According to ωB97M-V//r²SCAN+rVV10 with a CCSD(T) cluster correction, the etch step (*O)SiF3 + HF(g) → *OH + SiF4(g) (HF breaking the last Si-O back bond, with a neighbouring group of the surface as the proton's relay; once the site has reacted with 2 HF) on amorphous SiO2 with 4.1 OH per nm² (at a site where one Si atom starts bonded to F at 1.56, F at 1.57, F at 1.57, O at 1.60 Å, 1.45 nm² cell) (remark: r2SCAN+rVV10 missed its lab check on barriers; a lower path may exist; one patch of a glass that a learned potential made; one site of one small amorphous model; the surface is metastable, as it has a lower form) has an activation barrier (from the adsorbed state) of 1.00 eV, a transition-state energy (relative to the separated reactants) of 0.44 eV and a reverse barrier (from the adsorbed products) of 0.90 eV.
According to RPBE//r²SCAN+rVV10, the etch step Cl2(g) → Cl (on a further H) + Cl (on the site's own Si and its neighbour Si), with the surface's Si-Si (the named bond) and Si-H parted, which frees HCl (the first reaction of Cl2 near the Si-Si chain bond of (*Si)(*SiH)SiCl2; once the site has reacted with 1 HCl) on H/Si(110) at a coverage of one H on every top-layer Si atom (1.25 nm² cell) (remark: r2SCAN+rVV10 missed its lab check on barriers; another bond may react more easily) has an activation barrier (from the adsorbed state) of 0.57 eV, a transition-state energy (relative to the separated reactants) of 0.68 eV, a reverse barrier of 0.67 eV and an overall barrier (largest rise from any state to a later one) of 0.68 eV.